DFT results

RPBE run on isolated Ir adatom on Cu(110) under 1.5% biaxial tensile strain (remark: not checked against measurements; the adatom is metastable, as it's lower once it enters or rearranges the surface) finished: adatom migration barrier for hopping in the most favourable direction = 0.481 eV, adatom migration barrier for hopping in the second most favourable direction = 1.978 eV, surface exchange barrier = 0.281 eV